Calculated properties

Formula; Symmetry; System; Method; Bulk elastic modulus [GPa]
zirconium platinum tin sulfide ZrPtSn2S8; C2/m, #12; -; PET-OMAD-S (machine-learned potential); 38
Y3MnFeSb3O14; R-3m, #166; -; PET-OMat-S (machine-learned potential); 155
GaAl4BP6; P3m1, #156; constrained to the GaAl4BAs6 lattice; r2SCAN; 56
cobalt nickel antimonide CoNi2Sb8; P-1, #2; -; MACE-MPA-0 (machine-learned potential); 81
Mg2Zn4S5Te; P3, #143; -; PET-OMAD-S (machine-learned potential); 62
strontium zirconium ruthenium oxide Sr2ZrRuO6; Fm-3m, #225; -; PBEsol; 181
titanium telluride Ti3Te4; R-3, #148; -; PET-OMat-S (machine-learned potential); 29
lead titanium tantalum oxide Pb2TiTaO6; P4/mmm, #123; -; MACE-MPA-0 (machine-learned potential); 158
Ag3PSe4; P-43m, #215; -; r2SCAN; 51
Rb-Sn-Bi compound RbSnBi; P63mc, #186; -; r2SCAN; 21
rubidium thallium scandium telluride RbTlSc2Te4; P-6m2, #187; -; GAM; 27
Sr2FeO3H; Immm, #71; -; SevenNet-l3i5 (machine-learned potential); 119
B2 ScAu; -; -; r2SCAN; 117
indium tin sulfide In2SnS; I-42d, #122; -; MACE-MPA-0+D3(BJ) (machine-learned potential); 50
strontium gold phosphide Sr2AuP; R3m, #160; -; HSE06; 30
ordered AgIn0.5Ga0.5O2; P-3m1, #164; -; r2SCAN; 140
Hf-Ni-Pt compound Hf6NiPt; Pm-3, #200; -; PET-OMat-S (machine-learned potential); 123
titanium nickel germanide TiNi6Ge6; P6/mmm, #191; -; PET-OMat-S (machine-learned potential); 143
HT-CuCN; -; constrained to the AgCN lattice; r²SCAN+D3(BJ); 6
Nb2VSiGe5; C2, #5; -; r2SCAN; 156
hafnium zirconium vanadium nitride Hf2ZrVN4; Pmmm, #47; constrained to the Hf2ZrTiN4 lattice; PBEsol; 254
LaRhNiSnSb; P4/nmm; -; PET-OMat-S (machine-learned potential); 103
ordered Ga2BiAs0.75Sb0.25; P3m1, #156; -; PET-OMAD-S (machine-learned potential); 46
Hf-Pt compound Hf3Pt; Pm-3n, #223; -; r2SCAN; 156